formula & symmetry & case & theory & remark & result \\
\hline
cubic AgZn & Fd$\bar{3}$m & - & HSE12 & - & DOS near E$_{F}$ (about ±0.4 eV) 0.218 states/eV per atom \\
tetragonal As$_{3}$InIr$_{4}$La$_{2}$ & P$\bar{4}$m2 & Ge replacing As (Ge$_{As}$) (8-fold site), 1 in 12 & PBEsol & - & DOS near E$_{F}$ (about ±0.4 eV) 0.509 states/eV per atom \\
trigonal Nb$_{2}$Ru$_{6}$TaTi$_{3}$ & P$\bar{3}$m1 & neutral Ti-on-Nb antisite (Ti$_{Nb}$), 36-atom cell & r²SCAN+SOC & - & DOS near E$_{F}$ (about ±0.4 eV) 0.975 states/eV per atom \\
orthorhombic Al$_{2}$Cu$_{9}$In & Immm & - & WC & - & DOS near E$_{F}$ (about ±0.4 eV) 0.264 states/eV per atom \\
tetragonal Hf$_{4}$Mn & I4/m & Ti replacing Hf (Ti$_{Hf}$), 1 in 20 & LDA & - & DOS near E$_{F}$ (about ±0.4 eV) 1.052 states/eV per atom \\
rock-salt ScS & Fm-3m & Mg substituting for Sc, 1 in 16 & AM05 & - & DOS near E$_{F}$ (about ±0.4 eV) 0.497 states/eV per atom \\
tetragonal CN$_{5}$NbZr$_{5}$ & P4/mmm & - & HSE06 & - & DOS near E$_{F}$ (about ±0.4 eV) 0.225 states/eV per atom \\
Cu4Si & I4/m & - & r2SCAN & - & DOS near E$_{F}$ (about ±0.4 eV) 0.243 states/eV per atom \\
Co2InSn2Pb & Cmmm & - & vdW-DF3-opt2 & - & DOS near E$_{F}$ (about ±0.4 eV) 0.764 states/eV per atom \\
rhombohedral CCo$_{3}$Zn & R$\bar{3}$m & - & r2SCAN & - & DOS near E$_{F}$ (about ±0.4 eV) 0.726 states/eV per atom; spin polarization near the Fermi level -60.07 %; maximum local spin moment 1.521 Bohr magnetons \\
trigonal Sc$_{2}$Se & P$\bar{3}$m1 & neutral Sc self-interstitial (Sc$_{i}$), 27-atom cell & HISS & doubtful: a label or description may not fit the structure that was computed & DOS near E$_{F}$ (about ±0.4 eV) 0.622 states/eV per atom \\
famatinite Cu$_{3}$S$_{4}$Sb & I$\bar{4}$2m & I replacing S (I$_{S}$), 1 in 16 & LDA & - & DOS near E$_{F}$ (about ±0.4 eV) 0.347 states/eV per atom \\